Simulation summary

Compound; Symmetry; Method; Volume [Å³ per atom]
Ta4AlW5; P4/mmm; DFT (r2SCAN); 16.5